First-principles data

reaction Ni(CH3CH(CH2)NCHCHNCH(CH3)CH3)(iPr-dad)* → Ni(iPr-dad)* + CH3CH(CH2)NCHCHNCH(CH3)CH3* on Al-terminated NiAl(100), iPr-dad: 1,4-diisopropyl-1,4-diazabutadiene by rev-vdW-DF2 (remark: this method missed its lab check; the saddle has no imaginary mode on a rigid slab; DFT didn't follow the whole path) → reaction barrier measured from the adsorbed reactant 0.80 eV
N2H4* → 2 NH2* on Cp-precovered Mo(321) (2.4 Cp/nm²), 1.67 nm² cell by rev-vdW-DF2 (remark: this method missed its lab check on clean surfaces' barriers; the layer has a lower arrangement that the search missed) → reaction barrier measured from the adsorbed reactant 0.37 eV
the reaction Ir(C2H4)2(Cp)* → Ir(cyclo[CCHCHCHCH])(C2H4)2* + H* on Ir(111) precovered with 3.7 NH per nm², 1.61 nm² cell by r²SCAN+rVV10//rev-vdW-DF2 (remark: the same calculation in rev-vdW-DF2 missed its lab check on clean surfaces' barriers; the layer has a lower arrangement that the search missed; the layer rearranges into a lower form than its reference; the search may have missed a lower arrangement of the layer) → reaction barrier measured from the adsorbed reactant 0.24 eV
the reaction Co(CH2CHCH2)(CO)3* → Co(CH2CHCH2)(CO)2* + CO* on Si-terminated CoSi2(111) precovered with 2.7 N(CH3)2 per nm², 1.49 nm² cell by optB88-vdW//rev-vdW-DF2 (remark: the same calculation in rev-vdW-DF2 missed its lab check on clean surfaces' barriers; the path may rise further; only an estimate, as no saddle converged) → reaction barrier measured from the adsorbed reactant 0.38 eV